Computed values

Formula	Space group	Case	Method	Result
MnSiO3 clinopyroxene	-	(120)-oriented surface	r2SCAN+U	surface energy γ 1.02 J/m²
LiLa2FeO6	R-3	-	HSE06+D3	computed lowest direct bandgap 2.83 eV; ρ_calc 6.73 g cm⁻³; energy above the lowest-energy combination of other phases -23 meV atom⁻¹
intermetallic Ni24Ru3OsZn4	Amm2	-	r²SCAN	E_f 0.00 eV atom⁻¹
Sr15LuCu31PdO32	Pm	-	B3LYP	computed electronic band gap 2.62 eV
NiAs-type AlAs	P63/mmc	(10-10) surface	r²SCAN	work function Φ 5.42 eV
BeCN2	P-3c1	-	r²SCAN	E_f -0.58 eV atom⁻¹
CaNi14FeO16	Cmmm	-	r2SCAN+U	E_f -1.36 eV atom⁻¹
CsTlTe2 (cesium thallium telluride)	I4/mcm	-	r2SCAN+rVV10	E_f -0.70 eV atom⁻¹